Compound; System; Method; Remark; Indium-115 quadrupolar coupling C_Q [MHz]; η_Q
amorphous InGaZnO4 (cooled at 270 K/ps); "In atom (with a share of the trapped electrons; neighbours O at 2.15, 2.25, 2.31 and 2.47 Å; nearest metal In at 3.02 Å; 2.59 Å from the defect) at interstitial H (charge -1; as a hydroxyl; nearest metals Zn at 2.3 Å, In at 2.5 Å, In at 2.6 Å, In at 2.7 Å and In at 2.9 Å)"; HSE06 on r²SCAN geometries; "such values missed their lab check, which had only other elements; a learned potential made the glass; metals trap two of the electrons, and in HSE06 such forms are almost never as stable as charge +1"; -271; 0.45